Simulation summary

Q: What does PET-OMat-S (machine-learned potential) give for cubic gallium selenide (space group Fm-3m) (remark: doubtful: it includes the strain energy of another functional's geometry)?
A: The relative energy vs. the R-3m polymorph is 214.7 meV/atom.